Task: estimate the r2SCAN meta-GGA result for LiScNbCoCu2Al3 (#6).
Answer: mean distance d_avg of the 11 nearest atoms from the Nb site 2.832 angstrom